Computed values

We ran r2SCAN meta-GGA on SrNi<sub>2</sub>Si<sub>2</sub> (Cmcm, #63) and found that its electrons per atom (filled shells, Ni 3d) is 8.9, its band centre from the Fermi level (filled shells, Ni 3d) is -2.43 eV, its electrons per atom (filled shells, Si 3p) is 3.2 and its band centre from the Fermi level (filled shells, Si 3p) is -3.31 eV.
When Ca<sub>2</sub>Mg<sub>3</sub>Zn<sub>4</sub> (Cmce, #64) is calculated with r2SCAN meta-GGA, the electrons per atom (filled shells, Zn 3d) is 10 and the band centre from the Fermi level (filled shells, Zn 3d) is -7.41 eV.
When Rb2Al2Sb3 (C2/m) is calculated with r²SCAN+rVV10, the electrons per atom (filled shells, Rb 4p) is 6.0, the band centre from the Fermi level (filled shells, Rb 4p) is -12.60 eV, the electrons per atom (filled shells, Al 3p) is 1.9, the electrons per atom (filled shells, Sb 5s) is 1.6, the band centre from the Fermi level (filled shells, Sb 5s) is -9.57 eV and the electrons per atom (filled shells, Sb 5p) is 3.9.
When C<sub>8</sub>H<sub>20</sub>Cl<sub>2</sub>N<sub>2</sub>O<sub>3</sub>Pt (P-1, #2) is calculated with r²SCAN+rVV10, the electrons per atom (filled shells, C 2p) is 2.9, the band centre from the valence band top (filled shells, C 2p) is -4.62 eV, the electrons per atom (filled shells, O 2p) is 4.8, the band centre from the valence band top (filled shells, O 2p) is -3.14 eV, the electrons per atom (filled shells, Cl 3p) is 5.5 and the band centre from the valence band top (filled shells, Cl 3p) is -1.56 eV.
We ran r²SCAN+U on CeCo2CmO6 (P2_1, No. 4) and found that its electrons per atom (filled shells, Cm 6d) is 1.2, its band centre from the valence band top (filled shells, Cm 6d) is -3.55 eV, its electrons per atom (filled shells, Cm 5f) is 7.1, its band centre from the valence band top (filled shells, Cm 5f) is -1.02 eV, its electrons per atom (filled shells, O 2p) is 4.9 and its band centre from the valence band top (filled shells, O 2p) is -2.98 eV.
When Pt4Ga3Ge (Pm) is calculated with r2SCAN meta-GGA, the electrons per atom (filled shells, Ge 4s) is 1.4, the band centre from the Fermi level (filled shells, Ge 4s) is -9.16 eV, the electrons per atom (filled shells, Ge 4p) is 2.6 and the band centre from the Fermi level (filled shells, Ge 4p) is -4.35 eV.
We ran r2SCAN meta-GGA on rubidium pentafluoroantimonate(III) (Cmcm, #63) and found that its electrons per atom (filled shells, Rb 4p) is 6.0, its band centre from the valence band top (filled shells, Rb 4p) is -8.69 eV, its electrons per atom (filled shells, Sb 5s) is 1.6, its band centre from the valence band top (filled shells, Sb 5s) is -5.14 eV, its electrons per atom (filled shells, Sb 5p) is 1.3 and its band centre from the valence band top (filled shells, Sb 5p) is -3.65 eV.
We ran r²SCAN+U on Na3V(CO3)(PO4) (P21/m) and found that its electrons per atom (filled shells, V 3d) is 3.5, its band centre from the valence band top (filled shells, V 3d) is -0.77 eV, its electrons per atom (filled shells, C 2p) is 1.4, its band centre from the valence band top (filled shells, C 2p) is -8.82 eV, its electrons per atom (filled shells, P 3p) is 1.1 and its band centre from the valence band top (filled shells, P 3p) is -7.67 eV.
When AcCuTh<sub>2</sub>N<sub>4</sub> (Cmcm, #63) is calculated with r2SCAN meta-GGA, the electrons per atom (filled shells, Th 6d) is 1.8, the band centre from the valence band top (filled shells, Th 6d) is -2.49 eV, the electrons per atom (filled shells, Th 5f) is 0.7, the band centre from the valence band top (filled shells, Th 5f) is -1.50 eV, the electrons per atom (filled shells, N 2p) is 4.0 and the band centre from the valence band top (filled shells, N 2p) is -1.99 eV.
We ran r2SCAN meta-GGA on Sc<sub>2</sub>Ni<sub>6</sub>Si (C2/m, #12) and found that its electrons per atom (filled shells, Sc 3d) is 1.9, its band centre from the Fermi level (filled shells, Sc 3d) is -2.47 eV, its electrons per atom (filled shells, Ni 3d) is 8.9, its band centre from the Fermi level (filled shells, Ni 3d) is -2.09 eV, its electrons per atom (filled shells, Si 3p) is 3.2 and its band centre from the Fermi level (filled shells, Si 3p) is -4.36 eV.
We ran r2SCAN meta-GGA on Zr<sub>6</sub>FeAl<sub>2</sub>H<sub>10</sub> (P-62c, #190) and found that its electrons per atom (filled shells, H 1s) is 1.1 and its band centre from the Fermi level (filled shells, H 1s) is -6.42 eV.
We ran r2SCAN meta-GGA on Th2Au3Ga (Pmm2) and found that its electrons per atom (filled shells, Ga 4s) is 1.2, its band centre from the Fermi level (filled shells, Ga 4s) is -6.58 eV, its electrons per atom (filled shells, Ga 4p) is 2.3 and its band centre from the Fermi level (filled shells, Ga 4p) is -2.61 eV.
When La<sub>3</sub>ONSe<sub>2</sub> (C2/m, #12) is calculated with r2SCAN meta-GGA, the electrons per atom (filled shells, N 2p) is 3.9, the band centre from the valence band top (filled shells, N 2p) is -0.82 eV, the electrons per atom (filled shells, Se 4p) is 4.7 and the band centre from the valence band top (filled shells, Se 4p) is -1.51 eV.
We ran r2SCAN meta-GGA on BaSr<sub>4</sub>Cu<sub>2</sub>N<sub>4</sub> (P4/ncc, #130) and found that its electrons per atom (filled shells, Ba 5p) is 6.0, its band centre from the valence band top (filled shells, Ba 5p) is -13.41 eV, its electrons per atom (filled shells, Cu 3d) is 9.5, its band centre from the valence band top (filled shells, Cu 3d) is -2.75 eV, its electrons per atom (filled shells, N 2p) is 4.7 and its band centre from the valence band top (filled shells, N 2p) is -1.72 eV.
When Sr<sub>2</sub>Bi<sub>2</sub>Ti<sub>2</sub>OF<sub>2</sub> (I4/mmm, #139) is calculated with r2SCAN meta-GGA, the electrons per atom (filled shells, O 2p) is 5.0, the band centre from the Fermi level (filled shells, O 2p) is -6.18 eV, the electrons per atom (filled shells, F 2p) is 5.8 and the band centre from the Fermi level (filled shells, F 2p) is -7.17 eV.
When C<sub>4</sub>H<sub>6</sub>FO<sub>6</sub>Tb (C2/m, #12) is calculated with r²SCAN+rVV10, the electrons per atom (filled shells, O 2p) is 4.7, the band centre from the valence band top (filled shells, O 2p) is -2.93 eV, the electrons per atom (filled shells, F 2p) is 5.6 and the band centre from the valence band top (filled shells, F 2p) is -2.62 eV.
We ran r²SCAN+U on Ba<sub>5</sub>Mn<sub>3</sub>O<sub>12</sub>Cl apatite and found that its electrons per atom (filled shells, O 2p) is 5.0 and its band centre from the valence band top (filled shells, O 2p) is -2.87 eV.
We ran r2SCAN meta-GGA on La2Pd3AgAl4 (P-4m2) and found that its electrons per atom (filled shells, Ag 4d) is 9.7, its band centre from the Fermi level (filled shells, Ag 4d) is -5.64 eV, its electrons per atom (filled shells, Al 3p) is 2.1 and its band centre from the Fermi level (filled shells, Al 3p) is -2.50 eV.
We ran r²SCAN+rVV10 on C<sub>10</sub>H<sub>8</sub>N<sub>2</sub>O<sub>7</sub>P<sub>2</sub>Sn<sub>3</sub> (P-1, #2) and found that its electrons per atom (filled shells, N 2p) is 3.2, its band centre from the valence band top (filled shells, N 2p) is -4.82 eV, its electrons per atom (filled shells, H 1s) is 0.6, its band centre from the valence band top (filled shells, H 1s) is -6.66 eV, its electrons per atom (filled shells, Sn 5s) is 1.6 and its band centre from the valence band top (filled shells, Sn 5s) is -4.28 eV.
We ran r²SCAN+rVV10 on Rb<sub>2</sub>BiPuSe<sub>4</sub> (P2/m, #10) and found that its electrons per atom (filled shells, Pu 5f) is 5.3, its band centre from the valence band top (filled shells, Pu 5f) is -0.61 eV, its electrons per atom (filled shells, Se 4p) is 4.8 and its band centre from the valence band top (filled shells, Se 4p) is -2.33 eV.
When LiInSnF6 (No. 163) is calculated with r2SCAN meta-GGA, the electrons per atom (filled shells, Sn 5p) is 0.6, the band centre from the valence band top (filled shells, Sn 5p) is -4.63 eV, the electrons per atom (filled shells, F 2p) is 5.6 and the band centre from the valence band top (filled shells, F 2p) is -3.95 eV.
When SrLaAl<sub>4</sub> (F-43m, #216) is calculated with r2SCAN meta-GGA, the electrons per atom (filled shells, La 5d) is 2.5, the band centre from the Fermi level (filled shells, La 5d) is -2.00 eV, the electrons per atom (filled shells, La 4f) is 0.2, the band centre from the Fermi level (filled shells, La 4f) is -1.33 eV, the electrons per atom (filled shells, Al 3p) is 2.2 and the band centre from the Fermi level (filled shells, Al 3p) is -2.66 eV.
We ran r2SCAN meta-GGA on Dy<sub>6</sub>Co<sub>2</sub>Ga (Immm, #71) and found that its electrons per atom (filled shells, Ga 4p) is 2.5 and its band centre from the Fermi level (filled shells, Ga 4p) is -1.70 eV.
We ran r2SCAN meta-GGA on VMn5Ga2 (I4/mmm) and found that its electrons per atom (filled shells, V 3d) is 4.0, its band centre from the Fermi level (filled shells, V 3d) is -2.05 eV, its electrons per atom (filled shells, Mn 3d) is 5.6, its band centre from the Fermi level (filled shells, Mn 3d) is -3.24 eV, its electrons per atom (filled shells, Ga 4s) is 1.3 and its band centre from the Fermi level (filled shells, Ga 4s) is -7.24 eV.
We ran r²SCAN+U on Cr<sub>3</sub>Sb(PO<sub>4</sub>)<sub>4</sub> (Pm, #6) and found that its electrons per atom (filled shells, P 3p) is 1.1, its band centre from the valence band top (filled shells, P 3p) is -6.64 eV, its electrons per atom (filled shells, O 2p) is 5.0 and its band centre from the valence band top (filled shells, O 2p) is -4.52 eV.
We ran r2SCAN meta-GGA on LaRuGeN (P4/nmm, #129) and found that its electrons per atom (filled shells, La 5d) is 1.5, its band centre from the Fermi level (filled shells, La 5d) is -3.28 eV, its electrons per atom (filled shells, La 4f) is 0.2, its band centre from the Fermi level (filled shells, La 4f) is -2.50 eV, its electrons per atom (filled shells, Ru 4d) is 7.5 and its band centre from the Fermi level (filled shells, Ru 4d) is -2.33 eV.
When CaScGe<sub>2</sub> (Amm2, #38) is calculated with r2SCAN meta-GGA, the electrons per atom (filled shells, Sc 3d) is 1.8, the band centre from the Fermi level (filled shells, Sc 3d) is -1.57 eV, the electrons per atom (filled shells, Ge 4s) is 1.5, the band centre from the Fermi level (filled shells, Ge 4s) is -8.72 eV, the electrons per atom (filled shells, Ge 4p) is 3.3 and the band centre from the Fermi level (filled shells, Ge 4p) is -2.75 eV.
When FeV<sub>3</sub>Sb<sub>2</sub>(PO<sub>4</sub>)<sub>6</sub> (P1, #1) is calculated with r²SCAN+U, the electrons per atom (filled shells, Sb 5p) is 1.3, the band centre from the valence band top (filled shells, Sb 5p) is -5.82 eV, the electrons per atom (filled shells, P 3p) is 1.0, the band centre from the valence band top (filled shells, P 3p) is -6.68 eV, the electrons per atom (filled shells, O 2p) is 5.0 and the band centre from the valence band top (filled shells, O 2p) is -4.60 eV.
When MnZr<sub>2</sub>N<sub>3</sub> (Immm, #71) is calculated with r2SCAN meta-GGA, the electrons per atom (filled shells, Mn 3d) is 5.5, the band centre from the Fermi level (filled shells, Mn 3d) is -3.34 eV, the electrons per atom (filled shells, Zr 4d) is 2.3, the band centre from the Fermi level (filled shells, Zr 4d) is -4.60 eV, the electrons per atom (filled shells, N 2p) is 4.2 and the band centre from the Fermi level (filled shells, N 2p) is -5.21 eV.
When Sr<sub>2</sub>ZnRhO<sub>6</sub> (I4/m, #87) is calculated with r2SCAN meta-GGA, the electrons per atom (filled shells, Zn 3d) is 9.9, the band centre from the valence band top (filled shells, Zn 3d) is -4.61 eV, the electrons per atom (filled shells, Rh 4d) is 6.5, the band centre from the valence band top (filled shells, Rh 4d) is -4.81 eV, the electrons per atom (filled shells, O 2p) is 5.1 and the band centre from the valence band top (filled shells, O 2p) is -2.23 eV.
We ran r2SCAN meta-GGA on BaAg2Zn (R3m) and found that its electrons per atom (filled shells, Ba 5p) is 6.0, its band centre from the Fermi level (filled shells, Ba 5p) is -14.38 eV, its electrons per atom (filled shells, Ag 4d) is 9.9, its band centre from the Fermi level (filled shells, Ag 4d) is -5.05 eV, its electrons per atom (filled shells, Zn 3d) is 10 and its band centre from the Fermi level (filled shells, Zn 3d) is -7.64 eV.
When Zr<sub>2</sub>Zn<sub>2</sub>InGa (P-6m2, #187) is calculated with r2SCAN meta-GGA, the electrons per atom (filled shells, In 5p) is 2.9, the band centre from the Fermi level (filled shells, In 5p) is -2.92 eV, the electrons per atom (filled shells, Ga 4s) is 1.3, the band centre from the Fermi level (filled shells, Ga 4s) is -7.06 eV, the electrons per atom (filled shells, Ga 4p) is 2.9 and the band centre from the Fermi level (filled shells, Ga 4p) is -2.86 eV.